Q: What does r2SCAN give for a Ni-for-Si substitution in hexagonal Sc₅Si₃ (P6₃/mcm, hexagonal) (1/12 substitution)?
A: The substitution energy is 1.7 eV.

Task: estimate the PBEsol result for Li substituting for Ag in ScPt2Ag (I4/mmm) (1 in 8).
Answer: substitution energy -0.6 eV

Task: estimate the r2SCAN+D3(BJ) result for a Ga-for-Sn substitution in orthorhombic AuIn₃SnSb (Pmm2, orthorhombic) (1/4 substitution) (remark: doubtful: it includes the strain energy of another functional's geometry).
Answer: substitution energy -0.2 eV

Task: estimate the HSE06 result for a F-for-O substitution (site 1 of 2) in monoclinic K₂Zn₃O₄ (C2/c, monoclinic) (1/16 substitution) (remark: doubtful: it includes the strain energy of another functional's geometry).
Answer: substitution energy 0.2 eV